formula & system & method & remark & dielectric displacement at the film centre [μC/cm²] \\
\hline
short-circuited capacitor of tetragonal P4mm BaTiO3 (001) between a SrO-terminated SrRuO3(001) bottom electrode and an Ag(001) top electrode & 17 cation planes terminated by TiO2, cubic perovskite SrRuO3 and fcc Ag electrodes strained to the film, abrupt, single domain, P pointing away from the top electrode & r2SCAN+rVV10 & not checked against measurements; sensitive to spin; carriers spilled into the film in r2SCAN+rVV10, so barriers and fields reflect a pinned band edge, not the interface & 36.0 \\